Au(100) with a single Au adatom; r2SCAN+rVV10; shortest adatom–Au bond length at the saddle point of the hop with the lowest activation energy 2.61 Å; adatom height at the transition state of the easiest hop, relative to the clean surface's outermost atom 2.05 Å; Bader charge at the transition state of the lowest-barrier hop -0.10 e; abs(m_s) of the adatom from Hirshfeld partitioning, saddle point of the lowest-barrier hop 0.00 μB